KBiO₂ (C2/c, monoclinic), (010) biaxial strain, ε = +3%
functional: mTASK
theoretical lowest direct band-gap energy E_dir: 3.074 eV

TaSnSe₂ (P6̄m2, hexagonal), uniaxially strained by -1.5% along [11̄00]
functional: DFT (PBEsol)
frequency of the lowest Γ-point optical mode (negative values denote imaginary frequencies): 28.97 cm⁻¹

Ti₄ZnC₂P (P6̄m2, hexagonal)
functional: MACE-MPA-0 (machine-learned potential)
bulk modulus K: 163 GPa

LaRh₂Pd₄ (I4/mmm, tetragonal)
functional: r2SCAN-L
mean atomic volume: 17.4 Å3/atom

LiYS2 (I41/amd)
functional: DFT (r2SCAN)
frequency of the lowest Γ-point optical mode (negative values denote imaginary frequencies): 108.3 cm⁻¹
mean clamped-ion dielectric constant: 5.439
static refractive index n(0) averaged over directions: 2.332
birefringence Δn (ne − no): -0.046

In2AlGaSe4 (P1), -1.6% biaxial strain in the (001) plane
functional: hybrid DFT (HSE06)
theoretical lowest direct band-gap energy E_dir: 1.217 eV

Pb₂Ge₃ (R3m, rhombohedral)
functional: r2SCAN-L
remark: doubtful: it includes the strain energy of another functional's geometry
ΔEf: 0.22 eV per atom

InB₄N₃P₂ (Imm2, orthorhombic)
functional: DFT (PBEsol)
remark: doubtful
mean clamped-ion dielectric constant: 8.728
static refractive index n(0) averaged over directions: 2.954

Ti₂PtSi₂ (Immm, orthorhombic)
functional: PET-OMat-S (machine-learned potential)
remark: without LO-TO splitting
highest optical phonon frequency at Γ: 507 cm⁻¹

V₃Ru (Pm3̄n, cubic), at the lattice parameters of V₃Co
functional: hybrid DFT (HSE06)
remark: doubtful: the average over energy may be far from the value at the Fermi level itself, and can even change the other way
mean density of states in a window of roughly ±0.2 eV centred on EF: 0.540 states/eV per atom

Al8As7N (F-43m)
functional: hybrid DFT (HSE06)
remark: doubtful: it includes the strain energy of another functional's geometry
ΔEf: -0.57 eV per atom

ScAs₃S₆ (R3m, rhombohedral)
functional: TASK
CBM effective mass: 0.69 m_0

L12 TiCo₃, (001) biaxial strain, ε = -0.75%
functional: DFT (PBEsol)
remark: doubtful: the cells may be in different spin or electronic states, so their differences needn't come from the stated change; without LO-TO splitting
highest optical phonon frequency at Γ: 293 cm⁻¹

Au4Se4Br3F (P1)
functional: DFT (PBEsol)
bulk modulus K: 15 GPa

YCuMnGe₂ (I4̄m2, tetragonal), uniaxially strained by -0.75% along [110]
functional: MACE-MPA-0 (machine-learned potential)
mean atomic volume: 17.4 Å3/atom

MgTiGa₂ (P4/mmm, tetragonal)
functional: PET-OMAD-S (machine-learned potential)
frequency of the lowest Γ-point optical mode (negative values denote imaginary frequencies): 141.9 cm⁻¹

Mg₂CdZnO₄ (R3̄m, rhombohedral)
functional: N12
GH: 79.15 GPa
Young's modulus (Voigt–Reuss–Hill average): 204.4 GPa
elastic constant C11: 278.3 GPa
elastic constant C12: 105.6 GPa
elastic constant C13: 97.37 GPa

ScTi2N (Cmmm)
functional: PET-MAD-S 1.6 (machine-learned potential)
remark: without LO-TO splitting
highest optical phonon frequency at Γ: 567 cm⁻¹

MgSn₂ (C2/c, monoclinic), at the lattice parameters of MgIn₂
functional: hybrid DFT (HSE06)
theoretical band gap Eg: 0.00 eV

NbSeS4 (C2/c)
functional: r2SCAN+D3(BJ)
theoretical band gap Eg: 0.00 eV

BaLaPd2P2 (P-3m1), at 6 GPa
functional: MS0
mean atomic volume: 21.3 Å3/atom

MgCd₂S₃ (P3m1, trigonal), (0001) biaxial strain, ε = +2.4%
functional: PET-OMAD-S (machine-learned potential)
mean atomic volume: 24.6 Å3/atom

1T-HfSe2 (P-3m1), +1% uniaxial strain along [0001]
functional: r2SCAN+D3(BJ)
mean lateral strain ε_lat: -0.048 %

SrAsH (P21/m), +1.6% biaxial strain in the (010) plane, other dimensions held
functional: DFT (r2SCAN)
frequency of the lowest Γ-point optical mode (negative values denote imaginary frequencies): 62.72 cm⁻¹